First-principles data

- In-As bond-breaking step in wet etching of InAs (modeled by the In(OH)2(H2O)-AsH2 cluster) by liquid water, no further explicit waters, etchant at 1 mol/L, hydrolysis: r²SCAN-D4/SMD//B3LYP-D4 (remark: this method missed its lab check; in ωB97M-V/SMD it lies below a neighboring minimum, so is no barrier from that side; includes the metal's uptake of water; the metal may hold too few waters) ΔG of TS2 vs. separated reactants (In–As cleavage, 25 °C) 65.2 kJ/mol
- OH⁻-induced Si–N bond scission at the SiF2-NH unit of the silicon nitride model ring SiF2NH(SiH2NH)3 in water, 3 further explicit waters, etchant at 1 mol/L, associative path: PBE0-D3(BJ)/SMD//B3LYP-D4 (remark: this method missed its lab check; in ωB97M-V/SMD it lies below a neighboring minimum, so is no barrier from that side) Gibbs free energy of TS2 (2 H transfers) relative to the separated reactants at 25 °C 27.8 kJ/mol, Gibbs free energy of TS3 (H transfer) relative to the separated reactants at 25 °C 7.8 kJ/mol
- silicon-germanium bond oxidation by an aqueous etchant of H2O2 plus HF in the Si(GeH3)2(OH)-GeH3 cluster used to model SiGe, 3 further explicit waters, etchant at 1 mol/L, its parts already together, multistep oxidation: r²SCAN-D4/SMD//B3LYP-D4 (remark: this method missed its lab check; a structure keeps a stray imaginary mode) ΔG(TS2) vs. separated reactants, Ge–O bond forming, Si–Ge and O–O bonds breaking, 4 H transfers, T = 25 °C 49.9 kJ/mol
- water attack on Si(OH)3-F with Si–F bond rupture in aqueous media, 2 further explicit waters, in pure water, associative path: ωB97M-V/C-PCM//B3LYP-D4 (remark: this method missed its lab check; in ωB97M-V/SMD it lies below a neighboring minimum, so is no barrier from that side) Gibbs free energy of TS2 (2 H transfers) relative to the separated reactants at 25 °C 71.2 kJ/mol
- silicon nitride wet-etch step in which water, aided by H3PO4, cleaves the Si-N bond of the model cluster Si(OH)3-NHSi(NH2)3 in aqueous solution, 3 further explicit waters, etchant at 1 mol/L, associative path: LC-ωPBE-D3(BJ)/SMD//B3LYP-D4 (remark: this method missed its lab check; in ωB97M-V/SMD it lies below a neighboring minimum, so is no barrier from that side) Gibbs free energy change from the isolated reactants to the second transition state (hydrogen transfer) at 25 °C 25.7 kJ/mol
- NH4⁺-assisted Si–N cleavage by aqueous HF2⁻ in the Si(CH3)2(NH2)-NHSiH3 model of SiCN, 3 further explicit waters, etchant at 1 mol/L, its parts already together, associative path: PBE0-D3(BJ)/SMD//B3LYP-D4 (remark: this method missed its lab check; in ωB97M-V/SMD it lies below a neighboring minimum, so is no barrier from that side) Gibbs free energy change from the isolated reactants to the second transition state (hydrogen transfer) at 25 °C 5.7 kJ/mol
- Si–Ge bond cleavage in Si(GeH3)(OH)2-GeH3 (a cluster model of SiGe) by OH⁻ in aqueous solution, 4 further explicit waters, etchant at 1 mol/L, associative path: ωB97M-V/SMD//B3LYP-D4 (remark: this method missed its lab check; in ωB97M-V/SMD it lies below a neighboring minimum, so is no barrier from that side) ΔG of TS2 vs. separated reactants (Si–Ge cleavage, 25 °C) 0.4 kJ/mol
- HF-induced splitting of SiF3-NHCH3 (SiCN model cluster) at its Si–N bond with H3O⁺ as co-reactant under aqueous conditions, 3 further explicit waters, etchant at 1 mol/L, its parts already together, associative path: DLPNO-CCSD(T)/CBS//B3LYP-D4 plus ωB97M-V/SMD solvation (remark: this method missed its lab check; no saddle was found, so a constrained structure stands in for it) free energy of the second transition state (Si–F bond formation and hydrogen transfer) with respect to the isolated reactants at 25 °C -31.3 kJ/mol
- aqueous reaction of the HF2⁻ ion with Hf(OH)3–OSi(OH)3 (a molecular model of hafnium silicate) to cleave the Hf–O linkage, 3 further explicit waters, etchant at 1 mol/L, a path on which the metal first binds the new group: ωB97M-V/C-PCM//B3LYP-D4 (remark: this method missed its lab check; includes the metal's uptake of water; the metal may hold too few waters; forms with a further bridge, which can be much lower, were left out) G(TS2) − ΣG(isolated reactants) for the Hf–F bond-forming step at 25 °C -90.6 kJ/mol
- Hf-O bond breaking in the cluster Hf(OH)3-OY(OH)2(H2O), modelling doped or mixed HfO2, by HF together with H3O⁺ in aqueous solution, 3 further explicit waters, etchant at 1 mol/L, its parts already together, a path on which the metal first binds the new group: LC-ωPBE-D3(BJ)/SMD//B3LYP-D4 (remark: this method missed its lab check; in ωB97M-V/SMD it lies below a neighboring minimum, so is no barrier from that side; includes the metal's uptake of water; the metal may hold too few waters; forms with a further bridge, which can be much lower, were left out) Gibbs free energy change from the isolated reactants to the second transition state (hydrogen transfer) at 25 °C -195.2 kJ/mol, ΔG‡ for Hf-O bond cleavage via TS3 measured from the separated reactants at 25 °C -193.7 kJ/mol
- cleavage of the Si–N bond of the silicon nitride cluster model Si(NH2)(OH)2-NH2 by H3PO4 in aqueous solution, 3 further explicit waters, etchant at 1 mol/L, associative path: r²SCAN-D4/SMD//B3LYP-D4 (remark: this method missed its lab check; in ωB97M-V/SMD it lies below a neighboring minimum, so is no barrier from that side) Gibbs free energy change from the isolated reactants to the second transition state (hydrogen transfer) at 25 °C -38.1 kJ/mol
- the aqueous cleavage of the Si-N bond of Si(OH)3-N(CH3)SiH3 (a cluster model of SiCN) by H3PO4, 3 further explicit waters, etchant at 1 mol/L, associative path: ωB97M-V/C-PCM//B3LYP-D4 (remark: this method missed its lab check; a structure keeps a stray imaginary mode) ΔG of TS2 vs. separated reactants (Si–N cleavage, 25 °C) 5.7 kJ/mol